Computed values

crystal; case; functional; remark; Si 2p core-level shift (CLS) referenced to the same atom in the defect-free cell [eV]
SiO2/4H-SiC(11-20); "Si atom (bonded to 3 O at 1.60 to 1.85 Å and 1 C at 1.88 Å; 2.5 Å from the defect's centre; 1.0 Å into the amorphous SiO2 from the interface) at an O vacancy (charge +2; 1.7 Å into the amorphous SiO2 from the interface) in a stack"; HSE06 ΔSCF; "atoms' shifts narrowly missed their lab check; one small model of the interface; a bond of the stack has broken; the frozen core made Si's shifts 12% too large in test molecules"; 1.91